DFT results

Compound & System & Theory & Remark & Shortest Mo–N bond length [angstrom] & max. Mo-N bond distance [angstrom] & Mo–N(surf) bond length [angstrom] & z coordinate relative to the highest non-hydrogen atom of the slab without adsorbate [angstrom] \\
\hline
amorphous Si$_{3}$N$_{4}$ slab terminated by NH$_{2}$ (4.3 nm⁻²) and NH (4.3 nm⁻²) & Mo atom (bonded to 4 N, and to N of the surface) of intact adsorbed Mo(NMe2)4, surface coverage 0.86 nm⁻² & r2SCAN+rVV10 & one small patch, and a learned potential made the glass; the surface is metastable, as it has a lower form; partly dissociated, with a bond stretched by over 18%; a bond of the surface opens & 1.92 & 2.30 & 2.33 & 1.5 \\